We ran r2SCAN+rVV10 on Y3Te2S in C2/m and found that its plasma frequency ωp is 2.68 eV, its Fermi velocity vF (rms) is 4.47 ×10⁵ m/s, its ρ0λ product is 33.2 ×10⁻¹⁶ Ω m², its ωp,min is 1.56 eV, its largest intraband plasma frequency is 3.20 eV and its ρλ product along the best axis is 24.5 ×10⁻¹⁶ Ω m².
When SrMgAg4Al2 in R-3m, rhombohedral is calculated with r²SCAN, the plasma frequency ωp is 6.07 eV, the Fermi velocity vF (rms) is 9.07 ×10⁵ m/s, the ρ0λ product is 12.7 ×10⁻¹⁶ Ω m², the ωp,min is 4.62 eV, the largest intraband plasma frequency is 6.67 eV and the ρλ product along the best axis is 10.8 ×10⁻¹⁶ Ω m².
When Sc2Ni3Si in R-3m, rhombohedral is calculated with r²SCAN, the plasma frequency ωp is 4.50 eV, the Fermi velocity vF (rms) is 4.73 ×10⁵ m/s, the ρ0λ product is 11.9 ×10⁻¹⁶ Ω m², the ωp,min is 3.67 eV, the largest intraband plasma frequency is 5.82 eV and the ρλ product along the best axis is 7.84 ×10⁻¹⁶ Ω m².
We ran r²SCAN on MgTiIn2 in P4/mmm, tetragonal and found that its plasma frequency ωp is 2.92 eV, its Fermi velocity vF (rms) is 5.48 ×10⁵ m/s, its ρ0λ product is 34.1 ×10⁻¹⁶ Ω m², its ωp,min is 2.46 eV, its largest intraband plasma frequency is 3.67 eV and its ρλ product along the best axis is 20.2 ×10⁻¹⁶ Ω m².
We ran r²SCAN on Zr2Ni9Cu in P4/mmm and found that its plasma frequency ωp is 3.04 eV, its Fermi velocity vF (rms) is 2.90 ×10⁵ m/s, its ρ0λ product is 17.4 ×10⁻¹⁶ Ω m², its ωp,min is 2.07 eV, its largest intraband plasma frequency is 3.42 eV and its ρλ product along the best axis is 13.5 ×10⁻¹⁶ Ω m².
When Co5GaAl2B2 in P4/mbm is calculated with r²SCAN, the plasma frequency ωp is 1.95 eV, the Fermi velocity vF (rms) is 3.26 ×10⁵ m/s, the ρ0λ product is 45.3 ×10⁻¹⁶ Ω m², the ωp,min is 1.57 eV, the largest intraband plasma frequency is 2.55 eV and the ρλ product along the best axis is 27.0 ×10⁻¹⁶ Ω m².
We ran r²SCAN on Ni3Te4 in Fd-3m, cubic and found that its plasma frequency ωp is 3.69 eV, its Fermi velocity vF (rms) is 4.34 ×10⁵ m/s, its ρ0λ product is 17.9 ×10⁻¹⁶ Ω m² and its degree of transport spin polarisation is 12 %.
We ran r²SCAN on Sn2P3O10 in P21/m, monoclinic and found that its plasma frequency ωp is 1.26 eV, its Fermi velocity vF (rms) is 2.69 ×10⁵ m/s, its ρ0λ product is 86.7 ×10⁻¹⁶ Ω m², its ωp,min is 0.09 eV, its largest intraband plasma frequency is 2.16 eV and its ρλ product along the best axis is 29.7 ×10⁻¹⁶ Ω m².
When CoRh4Zn2Ge in P4/mmm is calculated with r²SCAN, the plasma frequency ωp is 4.02 eV, the Fermi velocity vF (rms) is 5.81 ×10⁵ m/s, the ρ0λ product is 21.1 ×10⁻¹⁶ Ω m², the ωp,min is 3.83 eV, the largest intraband plasma frequency is 4.10 eV and the ρλ product along the best axis is 19.0 ×10⁻¹⁶ Ω m².
We ran r²SCAN on YMn9Si2 in I41/amd, tetragonal and found that its plasma frequency ωp is 1.59 eV, its Fermi velocity vF (rms) is 1.52 ×10⁵ m/s, its ρ0λ product is 32.6 ×10⁻¹⁶ Ω m², its ωp,min is 1.57 eV, its largest intraband plasma frequency is 1.62 eV and its ρλ product along the best axis is 30.8 ×10⁻¹⁶ Ω m².
When Y2Ni2Sb in P4/mbm is calculated with r²SCAN, the plasma frequency ωp is 3.17 eV, the Fermi velocity vF (rms) is 3.51 ×10⁵ m/s, the ρ0λ product is 18.5 ×10⁻¹⁶ Ω m², the ωp,min is 2.59 eV, the largest intraband plasma frequency is 4.10 eV and the ρλ product along the best axis is 12.6 ×10⁻¹⁶ Ω m².
When BaCu2Zn2As3 in Cmcm is calculated with r²SCAN, the plasma frequency ωp is 2.71 eV, the Fermi velocity vF (rms) is 4.20 ×10⁵ m/s, the ρ0λ product is 31.1 ×10⁻¹⁶ Ω m², the ωp,min is 1.93 eV, the largest intraband plasma frequency is 3.18 eV and the ρλ product along the best axis is 25.5 ×10⁻¹⁶ Ω m².
When K2PaTe3O12 in R-3m, rhombohedral is calculated with r²SCAN, the plasma frequency ωp is 1.99 eV, the Fermi velocity vF (rms) is 5.40 ×10⁵ m/s, the ρ0λ product is 66.9 ×10⁻¹⁶ Ω m², the ωp,min is 0.33 eV, the largest intraband plasma frequency is 2.43 eV and the ρλ product along the best axis is 45.0 ×10⁻¹⁶ Ω m².
When La4GaTe3 in P2/c, monoclinic is calculated with r2SCAN+rVV10, the plasma frequency ωp is 2.56 eV, the Fermi velocity vF (rms) is 4.84 ×10⁵ m/s, the ρ0λ product is 37.1 ×10⁻¹⁶ Ω m², the ωp,min is 2.42 eV, the largest intraband plasma frequency is 2.68 eV and the ρλ product along the best axis is 34.1 ×10⁻¹⁶ Ω m².
When vanadium metal (V) in Fddd, orthorhombic is calculated with r²SCAN, the plasma frequency ωp is 6.72 eV, the Fermi velocity vF (rms) is 4.40 ×10⁵ m/s, the ρ0λ product is 5.00 ×10⁻¹⁶ Ω m², the ωp,min is 5.59 eV, the largest intraband plasma frequency is 8.17 eV and the ρλ product along the best axis is 3.68 ×10⁻¹⁶ Ω m². In the lab, V (Im-3m) shows a plasma energy of 5.29 eV (from infrared Drude fit, optical).
When Rb2LaNb2O7 in Cmcm, orthorhombic is calculated with r²SCAN, the plasma frequency ωp is 2.37 eV, the Fermi velocity vF (rms) is 5.66 ×10⁵ m/s, the ρ0λ product is 49.3 ×10⁻¹⁶ Ω m², the ωp,min is 0.05 eV, the largest intraband plasma frequency is 2.94 eV and the ρλ product along the best axis is 32.1 ×10⁻¹⁶ Ω m².
We ran r2SCAN+rVV10 on Y6CTe3Se2 in C2/m, monoclinic and found that its plasma frequency ωp is 3.17 eV, its Fermi velocity vF (rms) is 4.87 ×10⁵ m/s, its ρ0λ product is 24.6 ×10⁻¹⁶ Ω m², its ωp,min is 2.34 eV, its largest intraband plasma frequency is 3.54 eV and its ρλ product along the best axis is 20.0 ×10⁻¹⁶ Ω m².
When Sc2GeP in R-3m, rhombohedral is calculated with r²SCAN, the plasma frequency ωp is 4.21 eV, the Fermi velocity vF (rms) is 6.26 ×10⁵ m/s, the ρ0λ product is 17.6 ×10⁻¹⁶ Ω m², the ωp,min is 2.48 eV, the largest intraband plasma frequency is 4.85 eV and the ρλ product along the best axis is 13.1 ×10⁻¹⁶ Ω m².
When Ag7Zn3Al2 in P-1 is calculated with r²SCAN, the plasma frequency ωp is 6.18 eV, the Fermi velocity vF (rms) is 10.0 ×10⁵ m/s, the ρ0λ product is 13.6 ×10⁻¹⁶ Ω m², the ωp,min is 5.46 eV, the largest intraband plasma frequency is 6.99 eV and the ρλ product along the best axis is 10.9 ×10⁻¹⁶ Ω m².
When Hf5TaFe4 in P4/mmm is calculated with r²SCAN, the plasma frequency ωp is 3.55 eV, the Fermi velocity vF (rms) is 3.97 ×10⁵ m/s, the ρ0λ product is 16.5 ×10⁻¹⁶ Ω m², the ωp,min is 1.51 eV, the largest intraband plasma frequency is 4.21 eV and the ρλ product along the best axis is 11.8 ×10⁻¹⁶ Ω m².
When La7Pt5In6Ge3 in P-6, hexagonal is calculated with r²SCAN, the plasma frequency ωp is 1.55 eV, the Fermi velocity vF (rms) is 2.16 ×10⁵ m/s, the ρ0λ product is 48.8 ×10⁻¹⁶ Ω m², the ωp,min is 0.84 eV, the largest intraband plasma frequency is 2.40 eV and the ρλ product along the best axis is 21.0 ×10⁻¹⁶ Ω m².
We ran r²SCAN on Mn2FeRu in F-43m, cubic and found that its plasma frequency ωp is 2.48 eV, its Fermi velocity vF (rms) is 1.81 ×10⁵ m/s and its ρ0λ product is 17.4 ×10⁻¹⁶ Ω m².
When AgBiCuO4 in Imma, orthorhombic is calculated with r2SCAN+U, the plasma frequency ωp is 0.60 eV, the Fermi velocity vF (rms) is 1.72 ×10⁵ m/s, the ρ0λ product is 332 ×10⁻¹⁶ Ω m², the ωp,min is 0.56 eV, the largest intraband plasma frequency is 0.66 eV and the ρλ product along the best axis is 246 ×10⁻¹⁶ Ω m².
When Ni2PtSi in P4/mmm, tetragonal is calculated with r²SCAN, the plasma frequency ωp is 2.51 eV, the Fermi velocity vF (rms) is 2.85 ×10⁵ m/s, the ρ0λ product is 22.8 ×10⁻¹⁶ Ω m², the ωp,min is 2.44 eV, the largest intraband plasma frequency is 2.55 eV and the ρλ product along the best axis is 21.9 ×10⁻¹⁶ Ω m².